DFT results

We ran r2SCAN+D3(BJ) on monoclinic ZnSeCl in P2₁/m, no. 11 and found that its mean distance between the selenium site and the 4 closest atoms is 2.551 Å.